[DFT-HSE06] (100)-oriented BeCd₂SeTe₂ surface (space group I-4m2), d_slab = 4.2 Å: surface energy = 0.23 J/m2
[vdW-DF3-opt2] MgRhCoSi (space group F-43m), (110) surface, 4.1 Å film (remark: doubtful: it includes the strain energy of another functional's geometry): surface energy = 1.51 J/m2
[optB88-vdW] (100)-oriented SrMg₂O₃ surface (space group Immm), d_slab = 10.0 Å (remark: doubtful: it includes the strain energy of another functional's geometry): surface energy = 1.66 J/m2
[AM05] (010)-oriented CaLaO₄ surface (space group Cm), d_slab = 4.0 Å (remark: doubtful: it includes the strain energy of another functional's geometry): surface energy = 0.78 J/m2
[DFT (LDA)] Mg4Rh2Ag3 (space group P-3m1), (0001) surface, 8.4 Å film (remark: doubtful: it includes the strain energy of another functional's geometry): surface energy = 1.56 J/m2
[MS-B86bl] (010)-oriented InPd₄Sb₃ surface (space group Imm2), d_slab = 11.2 Å (remark: doubtful: it includes the strain energy of another functional's geometry): surface energy = 1.10 J/m2
[DFT-PBEsol] MgY2Te4 (space group C2/m), (010) surface, 4.3 Å film: surface energy = 0.40 J/m2
[DFT-PBEsol] (11-20)-oriented rock-salt SnTe surface, d_slab = 8.9 Å: surface energy = 0.32 J/m2
[DFT-PBEsol] V3SiC (space group Pnma), (001) surface, 16.7 Å film: surface energy = 2.99 J/m2
[DFT-r2SCAN] (001)-oriented Fe₂Ir surface (space group C2/m), d_slab = 17.5 Å: surface energy = 2.61 J/m2
[DFT-r2SCAN] (010)-oriented Ti₅MoC₆ surface (space group C2/m), d_slab = 4.6 Å: surface energy = 3.76 J/m2
[DFT-PBEsol] (11-20)-oriented BaSrPt surface (space group P3m1), d_slab = 4.4 Å (remark: doubtful: this method may have relaxed the cell to another structure than the given one): surface energy = 0.57 J/m2
[DFT (LDA)] (11-20)-oriented BaCaIrGa surface (space group R3m), d_slab = 6.5 Å (remark: doubtful: it includes the strain energy of another functional's geometry): surface energy = 0.98 J/m2
[DFT-PBEsol] (10-11)-oriented BaCa₂Mg₂Sn₂ surface (space group R-3m), d_slab = 8.7 Å: surface energy = 0.77 J/m2
[DFT-PBEsol] PdAuNiSn2 (space group P3m1), (11-20) surface, 6.6 Å film: surface energy = 0.96 J/m2
[vdW-DF-cx] (110)-oriented Ba₂PN₃ surface (space group Cmcm), d_slab = 10.9 Å (remark: doubtful: it includes the strain energy of another functional's geometry): surface energy = 0.89 J/m2
[PET-OMat-S (machine-learned potential)] tolovkite (IrSbS), (001) surface plane, d_slab = 9.0 Å: surface energy = 1.03 J/m2
[BEEF-vdW] (110)-oriented NbRhCoGa surface (space group F-43m), d_slab = 4.3 Å (remark: doubtful: it includes the strain energy of another functional's geometry): surface energy = 1.73 J/m2
[DFT-PBEsol] (010)-oriented Mg₂CdZnSe₄ surface (space group Cm), d_slab = 8.3 Å: surface energy = 0.37 J/m2
[r²SCAN+SOC] (0001)-oriented V₄Mo₃ surface (space group R-3m), d_slab = 12.4 Å: surface energy = 3.16 J/m2
[r²SCAN+rVV10] (110)-oriented SrSc₄Ni₅ surface (space group P4/mmm), d_slab = 4.5 Å: surface energy = 1.26 J/m2
[DFT-HSE06] (100)-oriented Rh₂PdSi₂ surface (space group P4/mbm), d_slab = 13.8 Å (remark: doubtful: it includes the strain energy of another functional's geometry): surface energy = 2.20 J/m2
[DFT-PBEsol] (11-20)-oriented HgSnSe surface (space group P3m1), d_slab = 10.3 Å: surface energy = 0.27 J/m2
[PET-OMat-S (machine-learned potential)] (110)-oriented Pd₈Zn₂Sb surface (space group C2/m), d_slab = 11.6 Å: surface energy = 1.34 J/m2
[r²SCAN+D3(BJ)-ATM] (100)-oriented SrPdAgAs₂ surface (space group P4/nmm), d_slab = 6.6 Å: surface energy = 1.05 J/m2
[r²SCAN+rVV10] (311)-oriented fluorite-type PtSn₂ surface (space group Fm-3m), d_slab = 3.9 Å: surface energy = 1.07 J/m2
[r²SCAN+SOC] (110)-oriented AgCu₄Zn₅ surface (space group P4/mmm), d_slab = 8.1 Å (remark: doubtful: it includes the strain energy of another functional's geometry): surface energy = 1.30 J/m2
[DFT-r2SCAN] (0001)-oriented Pt₂Ga₂Al surface (space group P-3m1), d_slab = 10.3 Å: surface energy = 1.25 J/m2
[DFT-r2SCAN] Co3Zn (space group R-3m), (10-10) surface, 5.8 Å film: surface energy = 2.12 J/m2
[DFT-PBEsol] Ta2RuAl3 (space group P63/mmc), (10-10) surface, 13.3 Å film: surface energy = 2.03 J/m2
[DFT-r2SCAN] Sc3Zn4Si2 (space group P-62m), (10-10) surface, 11.1 Å film: surface energy = 1.60 J/m2
[SG4] (010)-oriented Pd₃Ge surface (space group Pnma), d_slab = 11.6 Å (remark: doubtful: it includes the strain energy of another functional's geometry): surface energy = 1.85 J/m2